Computed values

Ti2SnPtS8 (space group P2/m) (+0.5% biaxial strain in the (001) plane) was studied in HSE06+D3(BJ), where its calculated electronic band gap equals 0.5 eV.

tetragonal RbPbCl3 (space group I4/mcm, tetragonal) was studied in HISS, where its calculated electronic band gap equals 3.5 eV.

Within GW (G₀W₀@r2SCAN), triclinic K4AuI2Cl (space group P-1, triclinic) is found to have a calculated electronic band gap of 5.2 eV.

trigonal ordered Al0.5In0.5SiO3 (space group P312, trigonal) was studied in HSE06+D3, where its calculated electronic band gap equals 1.4 eV.

Within GGA-PBEsol, hexagonal CsPdBr3 (space group P63/mmc, hexagonal) is found to have a calculated electronic band gap of 0.0 eV.

Within PBEsol+DMFT, tetragonal Pd2AgGe (space group P4/mmm, tetragonal) is found to have a calculated electronic band gap of 0.0 eV.

Within evGW@r2SCAN, LaVSe4 (space group I41/a) is found to have a calculated electronic band gap of 1.9 eV.

orthorhombic Ru6Ag6CuNi3 (space group Fmm2, orthorhombic) (+2.25% shear strain between [001] and [100]) was studied in r²SCAN, where its calculated electronic band gap equals 0.0 eV.

Within SOGGA, triclinic AgAu3O4 (space group P1, triclinic) is found to have a calculated electronic band gap of 0.0 eV.

Within HSE06, cubic NbWMn2 (space group Fm-3m, cubic) is found to have a calculated electronic band gap of 0.0 eV.

Within GGA-PBEsol, rhombohedral YSc3O6 (space group R-3, rhombohedral) is found to have a calculated electronic band gap of 4.2 eV.

Within GGA-PBEsol, rhombohedral KMg4Sb3 (space group R-3m, rhombohedral) is found to have a calculated electronic band gap of 0.6 eV.

Within HSE06, rhombohedral Y5Sc3Sb6As2 (space group R-3m, rhombohedral) is found to have a calculated electronic band gap of 0.0 eV.

Within evGW@r2SCAN, tetragonal Li3NbO8 (space group I-42m, tetragonal) is found to have a calculated electronic band gap of 6.9 eV.

cubic Mn2FeAl (space group Fm-3m, cubic) was studied in TM (remark: not the ground state), where its calculated electronic band gap equals 0.0 eV.

Ge2Si3C2 (space group R3m) (at 3 GPa) was studied in GFN1-xTB (tight binding), where its calculated electronic band gap equals 0.0 eV.